Computed values

Formula & System & Functional & Remark & Initial-state Ge 2p binding-energy shift caused by the defect (one atom 3.6 Å from the defect's centre) [eV] & Initial-state Ge 2p binding-energy shift caused by the defect (one atom 3.8 Å from the defect's centre) [eV] & Initial-state Ge 2p binding-energy shift caused by the defect (one atom 3.9 Å from the defect's centre) [eV] & Initial-state Ge 2p binding-energy shift caused by the defect (mean over 2 atoms 4.0 Å from the defect's centre) [eV] & Initial-state Ge 2p binding-energy shift caused by the defect (one atom 4.1 Å from the defect's centre) [eV] & Initial-state O 1s binding-energy shift caused by the defect (one atom 4.1 Å from the defect's centre) [eV] \\
\hline
Al$_2$O$_3$/Ge(001) & Ge dangling bond (backed by three Ge) with N in place of the Ge (charge -2; 1.2 Å into the Ge from the interface; nearest its centre are N at 0.0 Å, Ge at 1.9 Å and Ge at 1.9 Å) in a stack & PBEsol on HSE06 geometries & atoms' shifts narrowly missed their lab check; one small model of the interface & -0.19 & -0.24 & -0.26 & -0.18 & -0.28 & -0.21 \\